| crystal | space group | system | functional | result |
|---|---|---|---|---|
| barium strontium hafnium oxide (BaSrHf2O6) | Fm-3m, no. 225 | +1% (111) biaxial strain | HSE06@PBE | calculated smallest direct gap 5.244 eV |
| Cd6STe6Zn | Cm, no. 8 | - | Stillinger-Weber (force field) | shear modulus (Hill average) 21.84 GPa; Young's modulus (Hill average) 56.61 GPa |